Calculations on the gas-phase dissociation HfCl2(OH)2⁻ → HfCl(OH)2⁻ + Cl with ωB97M-V//ωB97X-D3(BJ) (remark: not checked against measurements) yield a D(0 K) of 4.80 eV.
With ωB97M-V//ωB97X-D3(BJ), we obtain for the gas-phase dissociation SiH3(NEt2)⁺ → SiH2(NEt2)⁺ + H (remark: not checked against measurements) a D(0 K) of 1.98 eV.
With ωB97M-V//ωB97X-D3(BJ), we obtain for formation of the N⁺ fragment ion from gaseous N₂O⁺ by neutral loss of NO (parent molecule: nitrous oxide) (remark: not checked against measurements) a D(0 K) of 6.68 eV.
With ωB97M-V//ωB97X-D3(BJ), we obtain for the IrO⁻ + I dissociation channel of isolated IrOI⁻ (remark: not checked against measurements; a ground state's spin is unsure) a D(0 K) of 3.52 eV.
With ωB97M-V//ωB97X-D3(BJ), we obtain for the gas-phase dissociation BiCl2⁻ → BiCl⁻ + Cl (remark: not checked against measurements) a D(0 K) of 3.41 eV.
With ωB97M-V//ωB97X-D3(BJ), we obtain for the gas-phase dissociation RhF2(NH2)⁺ → RhF2 + NH2⁺ (remark: not checked against measurements; a ground state's spin is unsure) a D(0 K) of 3.09 eV.
Calculations on the gas-phase dissociation BH(OiPr)⁺ → BH⁺ + OiPr with ωB97M-V//ωB97X-D3(BJ) (remark: not checked against measurements) yield a D(0 K) of 8.97 eV.
With ωB97M-V//ωB97X-D3(BJ), we obtain for formation of the F⁺ fragment ion from gaseous SiF₂ClI⁺ by neutral loss of SiFClI (remark: not checked against measurements) a D(0 K) of 14.00 eV.
With ωB97M-V//ωB97X-D3(BJ), we obtain for the gas-phase dissociation InMe2(OSiMe3)⁻ → InMe2⁻ + OSiMe3 (remark: not checked against measurements) a D(0 K) of 3.67 eV.
Calculations on the gas-phase dissociation SbMe2(NCO)⁺ → SbMe(NCO) + CH3⁺ with ωB97M-V//ωB97X-D3(BJ) (remark: not checked against measurements) yield a D(0 K) of 3.71 eV.
With ωB97M-V//ωB97X-D3(BJ), we obtain for the gas-phase dissociation Sn(O)Me⁺ (rearranged) → SnO + CH3⁺ (remark: not checked against measurements) a D(0 K) of 5.10 eV.
With ωB97M-V//ωB97X-D3(BJ), we obtain for the Re + Cl⁻ dissociation channel of gas-phase ReCl⁻ (remark: not checked against measurements; includes a large, rough spin-orbit shift) a D(0 K) of 1.34 eV.
With ωB97M-V//ωB97X-D3(BJ), we obtain for the CI₃⁻ + Cl dissociation channel of isolated CClI₃⁻ (remark: not checked against measurements) a D(0 K) of 2.35 eV.
With ωB97M-V//ωB97X-D3(BJ), we obtain for the gas-phase dissociation Me2NNH2⁺ → CH3N(CH2)NH2 + H⁺ (parent molecule: 1,1-dimethylhydrazine) (remark: not checked against measurements) a D(0 K) of 10.18 eV.
Calculations on Bi⁺ production from gas-phase BiO⁺ by loss of atomic oxygen with ωB97M-V//ωB97X-D3(BJ) (remark: not checked against measurements; an atom's spin-orbit lowering may be too small) yield a D(0 K) of 2.50 eV.
With ωB97M-V//ωB97X-D3(BJ), we obtain for gas-phase elimination of the CF₃⁻ anion from TeH(CF₃)⁻ to leave TeH (remark: not checked against measurements) a D(0 K) of 1.00 eV.